First-principles data

formula; case; functional; remark; −E_form per atom of the adsorbed cluster, relative to isolated adatoms (positive = stable) [eV]; detachment energy of one atom to an isolated adatom [eV]; formation energy per atom relative to the bulk metal [eV]; cohesive energy per atom of the adsorbed cluster, including its bonding to the surface, vs. free atoms (positive = bound) [eV]
Ru 4-atom cluster supported on TiN(111) with a complete O layer occupying the next layer of N sites; lowest total energy among the structures sampled, no cluster-surface reaction; PBEsol; "the same calculation in r2SCAN+rVV10 missed its lab check; an idealized termination"; 0.87; 2.98; 3.18; 4.58